Simulation summary

| crystal | space group | system | method | result | expt. |
|---|---|---|---|---|---|
| 8H-SiC | P63mc | +5.4% shear strain between [11-20] and [1-100] | evGW0@r2SCAN | theoretical smallest valence-to-conduction band gap at the same k-point 3.676 eV; median of the optical transition energies 8.609 eV | unstrained SiC (3C, F-43m): smallest direct gap 6.0 eV (298 K) |
| Mo1 O8 Ta2 | Cmm2, no. 35 | (100) biaxial strain, ε = +0.8% | PBE0@PBE | theoretical smallest valence-to-conduction band gap at the same k-point 3.890 eV | - |
| C₅H₉NO₃S | P1, no. 1 | - | r2SCAN+D3(BJ) | theoretical smallest valence-to-conduction band gap at the same k-point 4.639 eV | - |
| H4 K2 Ni1 | I4/mmm, no. 139 | +0.75% [001]/[100] shear strain | HSE06 | theoretical smallest valence-to-conduction band gap at the same k-point 3.149 eV; energy relative to the unstrained structure 0.028 meV/atom; shear component of the stress tensor 0.056 GPa | - |
| Hf2Zr2Se7Te | Pm | +1.5% uniaxial strain along [100] | HSE06+D3 | theoretical smallest valence-to-conduction band gap at the same k-point 0.488 eV; energy relative to the unstrained structure 1.868 meV/atom; uniaxial normal stress (compression negative) 1.537 GPa | - |
| CTe2 | P42/mnm | - | LDA | theoretical smallest valence-to-conduction band gap at the same k-point 1.884 eV | - |
| Al6NP4As | P3m1 | - | HSE06 | theoretical smallest valence-to-conduction band gap at the same k-point 0.978 eV | - |
| As2 F12 Zn1 | P1̄, no. 2 | - | M06-SX | theoretical smallest valence-to-conduction band gap at the same k-point 7.756 eV | - |
| Mg6 S2 Se1 Te3 | P3m1, no. 156 | - | evGW0@r2SCAN | theoretical smallest valence-to-conduction band gap at the same k-point 3.286 eV | - |
| F2 H2 Sn1 | C2/c, no. 15 | P = 4 GPa | PBEsol+D3(BJ) | theoretical smallest valence-to-conduction band gap at the same k-point 5.164 eV | - |
| Al1 Ca1 S1 Sb1 | R3m, no. 160 | - | HSEsol | theoretical smallest valence-to-conduction band gap at the same k-point 2.151 eV | - |
| Cs2 Te5 | C2/m, no. 12 | at the lattice parameters of Rb₂Te₅ | HSE06 | theoretical smallest valence-to-conduction band gap at the same k-point 1.336 eV | - |